[rev-vdW-DF2] Ir(MeCp)(cod) adsorbed on Ir(111) precovered with 5.6 NH per nm², 1.61 nm² cell, cod: 1,5-cyclooctadiene (remark: the layer has a lower arrangement that the search missed; the search may have missed a lower arrangement of the layer): net Bader charge on the adsorbate = -0.02 e, work function change on adsorption = -0.04 eV, highest harmonic wavenumber of the adsorbate = 3147 cm-1
[r2SCAN+rVV10] BuNH2 adsorbed on bare Mo(110), coverage 0.89 per nm², intact: net Bader charge on the adsorbate = -0.01 e, work function change on adsorption = -1.08 eV
[r2SCAN+rVV10] EtOH adsorbed on α-quartz SiO2(0001) with 9.7 geminal silanols per nm², not dissociated, surface concentration 0.70E14 cm-2: net Bader charge on the adsorbate = 0.04 e, vacuum level shift on adsorption = -0.17 eV
[r2SCAN+rVV10] SF4 on a free-standing MoS2 monolayer, not dissociated, surface concentration 0.72E14 cm-2: net Bader charge on the adsorbate = -0.04 e, vacuum level shift on adsorption = 0.17 eV
[r2SCAN+rVV10] GeH4 adsorbed on bare β-Ga2O3(010), coverage 0.73 per nm², intact (remark: the surface is metastable, as it has a lower form; at best metastable, as a reacted form is lower in r2SCAN+rVV10): net Bader charge on the adsorbate = 0.13 e, vacuum level shift on adsorption = -0.65 eV
[rev-vdW-DF2] BC_ads on ruthenium (10-15): net Bader charge on the adsorbate = -0.60 e, work function change on adsorption (one adsorbate per 1.35 nm²) = 0.11 eV, highest harmonic wavenumber of the adsorbate = 1210 cm-1
[r2SCAN+rVV10] HBr adsorbed on bare GaAs(110), coverage 0.74 per nm², intact (remark: at best metastable, as a reacted form is lower in r2SCAN+rVV10): net Bader charge on the adsorbate = 0.03 e, vacuum level shift on adsorption = -0.32 eV
[r2SCAN+rVV10] HfI4 adsorbed on the clean, buckled-dimer Ge(100)-p(2×2) surface, not dissociated, surface concentration 0.78E14 cm-2: net Bader charge on the adsorbate = 0.07 e, vacuum level shift on adsorption = -0.12 eV
[rev-vdW-DF2] Al(CH3CH(CH2)CH3)3 adsorbed on Al-terminated θ-CuAl2(001) precovered with 1.1 acac per nm², 1.83 nm² cell, acac: acetylacetonate (remark: the surface itself rearranges): net Bader charge on the adsorbate = -0.47 e, work function change on adsorption = -0.24 eV, highest harmonic wavenumber of the adsorbate = 3010 cm-1
[r2SCAN+rVV10] AlH3(NMe3) adsorbed on bare C54-TiSi2(001), coverage 0.64 per nm², intact (remark: the thin slab distorts; the surface is metastable, as it has a lower form): net Bader charge on the adsorbate = 0.05 e, work function change on adsorption = -0.57 eV
[rev-vdW-DF2] Mo(CH3NCH2) adsorbate on Mo5Si3(110), Si-terminated: net Bader charge on the adsorbate = -0.41 e, work function change on adsorption (one adsorbate per 1.01 nm²) = -0.67 eV, highest harmonic wavenumber of the adsorbate = 3004 cm-1
[rev-vdW-DF2] SiH2F adsorbate on TaSi2(10-12), Si-terminated: net Bader charge on the adsorbate = -0.30 e, work function change on adsorption (one adsorbate per 1.53 nm²) = -0.03 eV, highest harmonic wavenumber of the adsorbate = 2176 cm-1
[rev-vdW-DF2] AlH(2,4-pentanedionate) on NiAl(110) with Al/Ni termination, acac: acetylacetonate: net Bader charge on the adsorbate = 0.65 e, work function change on adsorption (one adsorbate per 0.94 nm²) = -1.47 eV, highest harmonic wavenumber of the adsorbate = 3120 cm-1
[r2SCAN+rVV10] (2,4-dimethylpentadienyl)(ethylcyclopentadienyl)ruthenium adsorbed on β-Si3N4(0001) with 6.0 NH2 and 6.0 NH per nm², coverage 0.67 per nm², intact: net Bader charge on the adsorbate = 0.00 e, vacuum level shift on adsorption = -0.23 eV
[r2SCAN+rVV10] hexafluoroacetylacetone (enol) adsorbed on Si(100)-(2×1), with one Cl on each dimer atom, not dissociated, surface concentration 0.85E14 cm-2: net Bader charge on the adsorbate = -0.01 e, vacuum level shift on adsorption = -0.07 eV
[r2SCAN+rVV10] PhSH adsorbed on W(110), with half a layer of O in threefold hollows (2×1), not dissociated, surface concentration 0.88E14 cm-2: net Bader charge on the adsorbate = 0.15 e, work function change on adsorption = -0.90 eV
[r2SCAN+rVV10] acetylacetone (enol) adsorbed on hydroxylated α-Al2O3(0001), with 15.3 bridging OH per nm², coverage 0.73 per nm², intact: net Bader charge on the adsorbate = 0.00 e, vacuum level shift on adsorption = -0.05 eV
[r2SCAN+rVV10] HfCl4 adsorbed on OH-terminated amorphous HfO2 (6.7 OH nm⁻²), not dissociated, surface concentration 0.84E14 cm-2 (remark: one small patch, and a learned potential made the glass): net Bader charge on the adsorbate = -0.12 e, vacuum level shift on adsorption = 1.39 eV
[rev-vdW-DF2] Mo(HI)NI2/β-Mo2N(001) (mixed Mo/N termination) (remark: some starts fell apart, so it may be short-lived): net Bader charge on the adsorbate = -1.26 e, work function change on adsorption (one adsorbate per 1.08 nm²) = -0.03 eV, highest harmonic wavenumber of the adsorbate = 1471 cm-1
[r2SCAN+rVV10] SiCl4 adsorbed on the clean NiSi(010) surface, indexed in the Pnma setting with b shortest, not dissociated, surface concentration 0.89E14 cm-2 (remark: the thin slab distorts; the surface is metastable, as it has a lower form; at best metastable, as a reacted form is lower in r2SCAN+rVV10): net Bader charge on the adsorbate = -1.06 e, work function change on adsorption = 0.18 eV
[r2SCAN+rVV10] BCl3 adsorbed on the hydroxylated (0001) surface of wurtzite ZnO with 5.6 bridging OH per nm², not dissociated, surface concentration 0.92E14 cm-2 (remark: the slab has an unscreened polarization field; at best metastable, as a reacted form is lower in r2SCAN+rVV10; a bond of the surface opens): net Bader charge on the adsorbate = 0.00 e, vacuum level shift on adsorption = 1.99 eV
[r2SCAN+rVV10] HCl adsorbate on the (110) face of fluorinated rutile GeO2, 5.6 terminal F/nm² and 5.6 bridging F/nm², not dissociated, surface concentration 0.93E14 cm-2: net Bader charge on the adsorbate = 0.02 e, vacuum level shift on adsorption = 0.17 eV
[rev-vdW-DF2] Si2H6 adsorbed on a (111) rhodium surface already carrying 1.9 acetylacetonate groups per square nanometer, 1.57 nm² cell, acac: acetylacetonate (remark: an adsorbed state may be short-lived; only a state on top of the layer, and a chemisorbed one may have been missed; it may split as it lands): net Bader charge on the adsorbate = 0.01 e, work function change on adsorption = 0.11 eV, highest harmonic wavenumber of the adsorbate = 2173 cm-1
[r2SCAN+rVV10] tricarbonyl(1,3-cyclohexadiene)ruthenium adsorbed on TiN(111), with a full layer of O in the places of the next N, not dissociated, surface concentration 1.08E14 cm-2 (remark: an idealized termination): net Bader charge on the adsorbate = 0.06 e, work function change on adsorption = -0.21 eV